We ran r²SCAN on C replacing O, plus added H, near the interface of an amorphous Al2O3 layer on amorphous InGa3Zn2O8 (distance from interface 1 into the amorphous InGa3Zn2O8: 1.0 Å) (remark: one site in one model; a metastable level in HSE06; the glass itself may hold the carrier; the passivant doesn't stay bonded at the defect; includes a wider rearrangement of the stack; its depth differs with its charge; the same calculation in HSE06 missed its lab check) and found that its Et − Ev (+2/+1), a-InGa3Zn2O8 is 1.61 eV.